Calculated properties

1. Mg at the Σ17 (530)[001] symmetric tilt boundary in bcc Mo, 1 solute atom per 0.87 nm²: r2SCAN meta-GGA (remark: only its sign was checked against measurements) free-surface minus interface segregation energy per solute atom (Rice-Wang, negative = embrittling), with the most stable site on either fracture surface -1.84 eV, ΔW_sep (solute at its lowest-energy fracture-surface site) -0.34 J/m²